Task: estimate the r2SCAN meta-GGA result for CrEr3S6 (#58) (at 600 K).
Answer: median free path ℓ of the phonons that carry heat 10 nm, median velocity of the phonons responsible for heat conduction 2.3 km s⁻¹ and median τph (heat carriers) 4.6 ps

Q: What does r2SCAN meta-GGA give for WMg2CaO6 (#146) (remark: signs depend on the cell's orientation)?
A: The piezoelectric strain tensor component d11 is -3.3 pC/N, the piezoelectric strain tensor component d14 is 5.8 pC/N, the piezoelectric strain tensor component d15 is -7.2 pC/N, the piezoelectric strain tensor component d22 is -1.4 pC/N, the piezoelectric strain tensor component d31 is -0.2 pC/N and the piezoelectric strain tensor component d33 is 0.9 pC/N.

Task: estimate the r2SCAN meta-GGA result for B4C (#8).
Answer: percent a-axis strain at 1% volumetric strain 0.35, percent change in lattice parameter b per 1% change in volume 0.33 and percent expansion of the c axis for 1% volume expansion 0.36

Task: estimate the r2SCAN meta-GGA result for Rh2BaB2 (#139).
Answer: dω/dP of the highest-frequency phonon 5.2 cm-1/GPa, Grueneisen coefficient of the highest-lying vibrational mode 0.89, γ_min for phonon modes with ω ≥ 50 cm-1 0.63 and elastic bulk modulus 91 GPa